Simulation summary

Formula  Space group  System  Theory  Remark  Surface formation energy [J m⁻²]  experimental value
Co2Pd3Ni2  R3m  (11-20) surface, 5.2 Å film  PBEsol  -  2.10  -
Ta3Al2  P4/mbm  (100) surface, 13.8 Å film  EAM (force field)  -  1.09  -
CuGaV₂ (010) surface  P2₁/m  slab thickness = 4.7 Å  r2SCAN+rVV10  -  2.37  -
InAl3Sb4  R3m  (11-20) surface, 8.8 Å film  HSE06  -  0.54  -
MoSi2-type Au2Al  I4/mmm  (100) surface, 11.7 Å film  vdW-DF-cx  doubtful: it includes the strain energy of another functional's geometry  1.67  -
Mo₅Nb₆Ru (001) surface  Immm  slab thickness = 13.5 Å  r2SCAN  -  2.85  -
Ir₄Ti₄Zr₅ (101) surface  I4/m  slab thickness = 11.9 Å  PET-OMat-S (machine-learned potential)  -  1.72  -
B2 VRu  Pm-3m  (110) surface, 8.4 Å film  r2SCAN  -  2.45  -
Bi₂Se₂Te (100) surface  Immm  slab thickness = 12.7 Å  LDA  doubtful: it includes the strain energy of another functional's geometry  0.41  -
SnTe₂ (110) surface  Pa3̄  slab thickness = 5.3 Å  PET-MAD-S 1.6 (machine-learned potential)  -  0.17  -
stishovite (SiO2)  P42/mnm  (100) surface, 6.3 Å film  revTPSS  doubtful: it includes the strain energy of another functional's geometry  1.28  SiO2 (amorphous): mean surface energy = 0.26 J/m² (296 K, total surface energy, anhydrous, heat of solution)
zincblende PoZn (110) surface  -  slab thickness = 15.5 Å  HSE06  -  0.20  -
Zn2CdTe3  Cmc21  (100) surface, 19.7 Å film  SG4  doubtful: it includes the strain energy of another functional's geometry  0.24  -
Ir₆NbTi₅ (001) surface  Immm  slab thickness = 12.2 Å  HISS  doubtful: it includes the strain energy of another functional's geometry  3.17  -
HfIr2Zn  Fm-3m  (110) surface, 4.4 Å film  r2SCAN  -  2.07  -
HfSe₃Tl₂ (010) surface  P2₁/m  slab thickness = 7.9 Å  PBEsol  -  0.34  -